Computed values

formula; case; functional; remark; result
amorphous phase of In-Ga-Zn-O with 5:1:3 cation stoichiometry; "In atom (with a share of the trapped electrons; neighbours O at 2.11, 2.19, 2.20 and 2.22 Å; nearest metal In at 2.96 Å; 1.9 Å from the defect) at an O vacancy (charge 0; the missing O was bonded to 4 In; nearest metals In at 1.8 Å, In at 1.9 Å, In at 1.9 Å, In at 3.6 Å and In at 3.7 Å)"; HSE06 ΔSCF on r2SCAN geometries; "not checked against measurements; a learned potential made the glass"; EB(In 3d) − ⟨EB(In 3d, defect-free film)⟩ -0.13 eV
amorphous In-Zn mixed oxide with a molar In-to-Zn ratio of 2:1; "In atom (neighbours O at 2.03, 2.09, 2.13, 2.29 and 2.35 Å; nearest metal In at 3.13 Å; 2.31 Å from the defect) at an O vacancy (charge +2; the missing O was bonded to 3 In; nearest metals In at 2.0 Å, In at 2.3 Å, Zn at 3.3 Å, In at 3.3 Å and In at 3.6 Å)"; HSE06 ΔSCF on r2SCAN geometries; "not checked against measurements; a learned potential made the glass; the structure isn't a minimum in HSE06; includes a lasting rearrangement of the glass; without the cell's charged background, about 0.2 eV higher per unit of positive charge"; EB(In 3d) − ⟨EB(In 3d, defect-free film)⟩ 0.21 eV
amorphous In-Ga oxide (In:Ga = 3:1); "In atom (neighbours O at 2.09, 2.09, 2.18, 2.26, 2.28 and 2.32 Å; nearest metal Ga at 3.03 Å; 2.67 Å from the defect) at an O vacancy (charge +2; the missing O was bonded to 2 In and 2 Ga; nearest metals Ga at 2.0 Å, Ga at 2.1 Å, In at 2.6 Å, In at 2.7 Å and In at 3.6 Å)"; HSE06 ΔSCF on r2SCAN geometries; "not checked against measurements; a learned potential made the glass; without the cell's charged background, about 0.2 eV higher per unit of positive charge"; EB(In 3d) − ⟨EB(In 3d, defect-free film)⟩ 0.15 eV
InP; N_P-H_i associate, charge +1, atom: In with 1 N at 2.25 Å and 3 P at 2.54 to 2.58 Å, 2.3 Å from the defect; HSE06 ΔSCF on r2SCAN geometries; "such values missed their lab check, which had only other elements; one k-point can split like atoms by about 0.3 eV"; In 3d XPS chemical shift relative to the defect-free host 0.43 eV
amorphous phase of In-Ga-Zn-O with 10:1:1 cation stoichiometry; "In atom (neighbours O at 2.08, 2.10, 2.17, 2.19 and 2.23 Å; nearest metal Zn at 3.15 Å; 2.33 Å from the defect) at an O vacancy (charge +2; the missing O was bonded to 2 In and 1 Zn; nearest metals Zn at 1.9 Å, In at 2.2 Å, In at 2.3 Å, In at 3.2 Å and In at 3.5 Å)"; r2SCAN ΔSCF; "not checked against measurements; a learned potential made the glass; without the cell's charged background, about 0.2 eV higher per unit of positive charge"; EB(In 3d) − ⟨EB(In 3d, defect-free film)⟩ 0.41 eV
amorphous phase of In-Ga-Zn-O with 2:1:1 cation stoichiometry; "In atom (neighbours O at 2.12, 2.14, 2.15, 2.26 and 2.29 Å; H at 1.87 Å; nearest metal Zn at 2.86 Å; 1.87 Å from the defect) at an O vacancy holding one H (charge -1; as H on metal; the missing O was bonded to 3 In and 1 Zn; nearest metals In at 1.8 Å, In at 2.1 Å, Zn at 2.2 Å, In at 2.3 Å and Ga at 3.2 Å)"; r2SCAN ΔSCF; "not checked against measurements; a learned potential made the glass; it may ionize in a larger cell; metals trap two of the electrons, and in HSE06 such forms are almost never as stable as charge +1; without the cell's charged background, about 0.2 eV higher per unit of positive charge"; EB(In 3d) − ⟨EB(In 3d, defect-free film)⟩ -0.57 eV
amorphous In-Zn mixed oxide with a molar In-to-Zn ratio of 1:2; "In atom (with a share of the trapped electrons; neighbours O at 2.15, 2.21, 2.28, 2.31 and 2.34 Å; nearest metal Zn at 2.74 Å; 1.95 Å from the defect) at an O vacancy (charge 0; the missing O was bonded to 3 In and 2 Zn; nearest metals Zn at 1.6 Å, In at 1.9 Å, In at 2.4 Å, Zn at 2.4 Å and In at 2.7 Å)"; HSE06 ΔSCF on r2SCAN geometries; "not checked against measurements; a learned potential made the glass; includes a lasting rearrangement of the glass"; EB(In 3d) − ⟨EB(In 3d, defect-free film)⟩ -0.55 eV